The (010) surface of MgAu3Zn4 (C2/m) (9.1 Å film) was studied in HSE06, where its workfunction equals 4.11 eV. Within LDA, GeMn$_2$Si$_3$ (No. 38) is found to have a density of states within about 0.4 eV of the Fermi energy of 0.420 states/eV per atom, a spin polarisation of the electronic states near the Fermi level of 47.51 %, a max. atomic spin moment m$_s$ of 0.958 μB, a magnetocrystalline anisotropy energy (MAE, easy axis positive) of 0.010 meV atom⁻¹, a MAE density (easy axis if positive) of 0.137 MJ/m³ and an orbital moment m$_{orb}$ of the most strongly magnetic element of -0.002 μB. Ca2CoPtN (P4/mmm) was studied in GAM, where its density of states within about 0.4 eV of the Fermi energy equals 0.524 states/eV per atom. Within HSE06, the (100) surface plane of HfPt$_7$ (No. 139) (5.9-Å-thick slab) (remark: doubtful: it includes the strain energy of another functional's geometry) is found to have a surface energy per unit area of 2.21 J/m^2. Within HSE06+D3(BJ), a sulfur atom occupying a selenium lattice site (3-fold site) in BiSb$_5$Se$_2$Te$_7$ (No. 156) (1 of 6 replaced) is found to have a computed largest energy gap near the Fermi level of 0.514 eV and a computed HOMO-LUMO gap of 0.514 eV. Within r2SCAN, a copper atom occupying a zinc lattice site in Sr$_4$Zn (No. 139) (1 of 5 replaced) is found to have an a of 4.021 Å, a cell parameter along the c axis of 27.41 Å, an avg. dopant–NN distance (8 neighbors) of 3.360 Å and a ΔV$_{atom}$/V$_{atom}$ of -0.734 %. Within LDA, the (11$\bar{2}$0) surface plane of magnesium oxide (MgO) (No. 186) (4.9-Å-thick slab) is found to have an EA of 2.99 eV. When MgO (rocksalt, Fm-3m) is measured, the electron affinity is 0.85 eV (300 K). A neutral gallium-on-zinc antisite (4-fold site) in Ga$_2$YZn$_2$ (No. 129) (supercell size: 30 atoms) was studied in r2SCAN+D3(BJ)-ATM, where its density of states within about 0.4 eV of the Fermi energy equals 0.222 states/eV per atom. Within rev-vdW-DF2, a neutral vacancy on the tellurium sublattice in CdHgTe$_2$ (No. 152) (supercell size: 36 atoms) is found to have a computed largest energy gap near the Fermi level of 0.856 eV and a computed HOMO-LUMO gap of 0.856 eV. Within LAK, CCo$_4$N (No. 43) (remark: doubtful: it includes the strain energy of another functional's geometry) is found to have a Co$_2$N–Co$_2$C mixing energy (Pnnm endmembers as reference) of -7.059 meV atom⁻¹. Within r2SCAN, Pb$_7$RuSn (No. 174) is found to have an average volume per atom of 28.1 A^3/atom. The (11$\bar{2}$0) surface plane of Au$_2$BiSn (No. 187) (8.9-Å-thick slab) was studied in PBEsol, where its surface energy per unit area equals 0.65 J/m^2. Within r2SCAN, the (100) surface plane of cerium disulfide (CeS$_2$) (No. 129) (12.0-Å-thick slab) is found to have a nearest-neighbor distance averaged over all atoms of 2.733 Å, a z$_{max}$ − z$_{min}$ of the slab's atomic positions of 12.86 Å and a separation of the closest pair of atoms of 2.586 Å. Within HSE06, a (110) film of MnCoPtGa (about 8 Å thick) is found to have a total magnetic moment per atom of 1.45 μ_B/atom. The (11$\bar{2}$0) surface plane of C$_2$Hf$_2$NTa (No. 156) (4.8-Å-thick slab) was studied in r2SCAN+SOC (remark: doubtful: it includes the strain energy of another functional's geometry), where its surface energy per unit area equals 3.53 J/m^2. Within MS-B86bl, a neutral cobalt-on-iridium antisite in CoIrW$_6$ (No. 200) (32-atom supercell, referenced to the pure elements) (remark: doubtful: it includes the strain energy of another functional's geometry) is found to have an E$_{form}$ of 0.60 eV. A neutral vacancy on the iron sublattice (site 4 of 5) in AlFe$_{14}$Si (No. 123) (supercell size: 32 atoms) was studied in BEEF-vdW, where its density of states within about 0.4 eV of the Fermi energy equals 0.867 states/eV per atom, its spin polarisation of the electronic states near the Fermi level equals -26.58 %, its cell spin magnetic moment equals 62.18 μB and its max. atomic spin moment m$_s$ equals 2.556 μB. Within BEEF-vdW, Br$_5$Cs$_2$Ir (No. 123) is found to have a density of states within about 0.4 eV of the Fermi energy of 0.707 states/eV per atom, a spin polarisation of the electronic states near the Fermi level of -24.76 % and a max. atomic spin moment m$_s$ of 0.419 μB. plutonium oxychloride (PuOCl) (No. 129) was studied in r2SCAN (remark: doubtful), where its density of states within about 0.4 eV of the Fermi energy equals 0.809 states/eV per atom and its spin polarisation of the electronic states near the Fermi level equals 100 %. Within HSE06+D3, Li2PtBr6 (P-31m) is found to have an average volume per atom of 26.5 A^3/atom. Hf$_5$N$_7$VZr (No. 160) was studied in r2SCAN (remark: not the ground state; doubtful), where its density of states within about 0.4 eV of the Fermi energy equals 0.400 states/eV per atom. Within vdW-DF-cx, Al$_5$Co$_2$ (No. 194) (remark: doubtful: it includes the strain energy of another functional's geometry) is found to have a formation energy per atom of -0.47 eV per atom. When Al5Co2 (P63/mmc) is measured, the formation enthalpy is -294 kJ/mol (ε). Within PET-OMat-S (machine-learned potential), FeK$_2$O$_6$Ru (No. 160) (remark: doubtful: the cell and its end members may not have kept one structure) is found to have a KRuO$_3$–KFeO$_3$ mixing energy (R$\bar{3}$m endmembers as reference) of -113.8 meV atom⁻¹. Within r2SCAN-L, double perovskite Ba$_2$LiO$_6$Os is found to have a density of states within about 0.4 eV of the Fermi energy of 0.563 states/eV per atom. Nb$_3$V$_2$W$_3$ (No. 65) was studied in r2SCAN, where its mass per unit volume equals 12.08 g/cm3, its nearest-neighbor distance averaged over all atoms equals 2.732 Å, its a equals 8.974 Å, its b-axis lattice constant equals 9.013 Å, its cell parameter along the c axis equals 3.169 Å and its average distance d$_{avg}$ from V to the 8 nearest atoms equals 2.751 Å. The (010) surface plane of Hg$_2$ORb$_4$ (No. 12) (10.6-Å-thick slab) was studied in r2SCAN+D3(BJ)-ATM, where its workfunction equals 1.93 eV. The (001) surface of TaPt2 (Pnma) (12.8 Å film) was studied in EAM (force field), where its surface energy per unit area equals 2.25 J/m^2. The (10$\bar{1}$0) surface plane of Cu$_2$IrMg$_3$ (No. 164) (3.8-Å-thick slab) was studied in SevenNet-l3i5 (machine-learned potential), where its surface energy per unit area equals 1.08 J/m^2. The (110) surface of TiTaNiAu (P4mm) (6.7 Å film) was studied in HISS, where its density of states within about 0.2 eV of the Fermi energy equals 0.464 states/eV per atom. The (10$\bar{1}$1) surface plane of CaP$_2$Zn$_2$ (No. 164) (6.1-Å-thick slab) was studied in LDA, where its EA equals 4.17 eV. Within MACE-MPA-0 (machine-learned potential), C$_4$Mo$_2$NbW (No. 44) is found to have a Debye temperature derived from elastic moduli of 589.3 K. Within r2SCAN, the (100) surface plane of Ba$_2$Ge$_6$Sr (No. 71) (9.3-Å-thick slab) is found to have a nearest-neighbor distance averaged over all atoms of 2.693 Å, a z$_{max}$ − z$_{min}$ of the slab's atomic positions of 7.310 Å and a separation of the closest pair of atoms of 2.389 Å.